First-principles data

[HSE06-D3(BJ)//r2SCAN+rVV10 with a ωB97M-V cluster correction] Si(111), with one F on each top Si atom, etch step (*Si)SiF3 + Cl(g) → *Si• + SiClF3(g) (Cl• breaking the last Si-Si back bond; once the site has reacted with 2 F2), 1.15 nm² cell (remark: r2SCAN+rVV10 missed its lab check on barriers; an adsorbed atom starts beneath the surface; its electronic state is in doubt; semilocal DFT tends to lower or remove radicals' barriers; without the halogen atom's spin-orbit coupling): energy of the TS referenced to the separated reactants = 0.30 eV